Computed values

radium palladium oxide (Ra2PdO3) (space group Immm), (001) face, 13.5 Å slab
functional: MGGAC
ionisation energy: 2.31 eV

MgZnSe2 (space group Pmn21), (100) surface, 6.1 Å film
functional: DFT (PBEsol)
ionisation energy: 5.84 eV

cadmium iodide (CdI2), substitutional Ag on the Cd site (Ag_{Cd}) in a sheet, substituted fraction x = 1/12
functional: HSE06 hybrid DFT
ionisation energy: 6.61 eV

Cd4SeTe4Zn (space group R3m), (11-20) face, 8.9 Å slab
functional: DFT-LDA
ionisation energy: 5.57 eV

lead cadmium iodide (PbCdI4) (space group C2/m), sheet, 2 layers thick
functional: SCAN+rVV10
ionisation energy: 6.40 eV

BaF6Si (space group Fm-3m), (110) face, 12.1 Å slab
functional: HSE06 hybrid DFT
ionisation energy: 9.07 eV

mercury zinc oxide (HgZnO2) (space group R-3m), (11-20) face, 8.0 Å slab
functional: HSE06 hybrid DFT
ionisation energy: 6.36 eV

FOPu (space group P4/nmm), (100) face, 3.9 Å slab
functional: r2SCAN meta-GGA
ionisation energy: 2.46 eV

InGa2P3 (space group C2/m), (100) surface, 17.9 Å film
functional: DFT (PBEsol)
ionisation energy: 4.58 eV

BrCuINa (space group P3m1), (11-20) face, 6.5 Å slab
functional: BEEF-vdW
ionisation energy: 5.60 eV

thallium platinum chloride (Tl2PtCl6) (space group Fm-3m), (111) face, 22.4 Å slab
functional: TM
ionisation energy: 6.80 eV

SSe5Sn6 (space group C2/m), (010) face, 12.6 Å slab
functional: DFT (PBEsol)
ionisation energy: 4.49 eV